Compound & Symmetry & Case & Method & Remark & net spin moment [μB per atom] \\
\hline
Mg3B2VO8 & Pmc21 & - & DFT-r2SCAN & - & 0.1 \\
cubic VFeRu$_2$ & Fm-3m, No. 225 & - & revPBE & - & 1.1 \\
trigonal Fe$_2$Mn & P-3m1, No. 164 & - & DFT-PBE & - & 1.7 \\
FeCoO4 & - & sheet, +3% biaxial strain in its plane & DFT-PBEsol & - & 0.5 \\
tetragonal PtRuMn$_6$N$_2$ & P4/mmm, No. 123 & - & DFT (LDA) & doubtful & 1.1 \\
cubic Ta$_2$Ti & Fd-3m, No. 227 & on the lattice of HfTa2 & DFT-PBEsol & - & 0.4 \\
FeScO3 & R32 & - & DFT-r2SCAN & - & 0.0 \\
CrSb & P63/mmc & at 10 GPa & DFT-PBEsol & - & 1.2 \\